Compound & Symmetry & Case & Functional & Remark & Result \\
\hline
baddeleyite-type HfO$_2$ & - & point defect V$_{\mathrm{Hf}}$, spin state with total moment 0 μB for defect charge 0 and 1 μB for defect charge -1 & HISS & a lower electronic state was found; such values missed their lab check & structural relaxation energy of the q = 0 state from the atomic positions of the q = -1 state 2.91 eV; structural relaxation energy of the q = -1 state from the atomic positions of the q = 0 state 4.34 eV \\
CoSi2 & Fm-3m & Ni migration by the interstitial mechanism & optB86b-vdW on r2SCAN geometries & not checked against measurements & 3D migration barrier 2.74 eV; solution energy at the highest saddle point, relative to bulk Ni 2.07 eV \\
wurtzite GaN & P63mc & F on N's site, in its lowest form at each charge & DFT (r2SCAN) & not checked against measurements & lowest eigenvalue of the elastic dipole tensor in charge state +2, with the Fermi level at the VBM (positive for lattice expansion) 4.1 eV; middle eigenvalue of the elastic dipole tensor, charge state +2, E$_F$ at the valence band maximum (positive for lattice expansion) 10.7 eV; highest elastic dipole principal value for the defect with charge +2, Fermi level at the top of the valence band (expansion positive) 10.7 eV \\
gaseous AlMeI & - & name: iodo(methyl)aluminium & B2GP-PLYP-D3(BJ)//ωB97X-D3(BJ) & - & adiabatic ionization energy (AIE) 6.64 eV \\
the reaction CCHCHCCHC* → CCHCHC* + CHC* on Rh(111) precovered with 6.0 O per nm² & - & 1.01 nm² cell & RPBE//rev-vdW-DF2 & - & activation barrier relative to the adsorbed reactant 1.99 eV; activation energy of the reverse reaction from the separately adsorbed products 0.84 eV; change in apparent activation energy relative to the clean surface, both measured from the gas phase 1.53 eV \\
hydroxylated α-Al2O3(0001), with 5.1 terminal OH and 5.1 bridging OH per nm² & - & reaction O-H* + SiMe3(NMe2) → O-SiMe3* + HNMe2 (first ligand exchange), A = 1.37 nm² per surface cell & RPBE//r2SCAN+rVV10 & r2SCAN+rVV10 missed its lab check on barriers & activation barrier from the adsorbed state 1.13 eV; E$_{TS}$ relative to separated reactants 1.11 eV; backward barrier from the adsorbed products 1.61 eV \\
polar orthorhombic (Pca21) Hf0.5Zr0.5O2 with Sc on 6.25% of the cation sites and compensating vacancies on 1.56% of the O sites & - & (001) film at -3% biaxial strain, one quasi-random Hf15Zr15Sc2O63 cell, single domain, axis 1 the long one and 3 along the polarization as counted from fluorite & DFT (PBEsol) & not checked against measurements; functionals disagree widely & effective piezoelectric coefficient d$_{33}$,f of a clamped film along the film normal -0.68 pm/V \\
Si$_{22}$C$_{22}$O$_{33}$H$_{66}$ supercell representing low-k OSG (SiCOH) with one terminal methyl per Si & - & one triplet O2 molecule & rev-vdW-DF2 on r2SCAN+rVV10 geometries & not checked against measurements; the glass is a bond-switching model; the search can miss sites where the gas takes an electron or reacts; in some cells a lower path may be missing, or what the saddle joins is unconfirmed, or the barrier is only a lower bound for its path, or the top is approximate, as no saddle converged, or the gas only turns or shifts at the saddle, or one of the path's saddles is unconfirmed, so the barrier may be too low & median percolation barrier for permeation through 5 glass cells, each measured from the free gas 0.17 eV; median diffusion barrier over 5 cells (highest point on the lowest-barrier path through the glass, relative to the lowest-energy site) 0.38 eV \\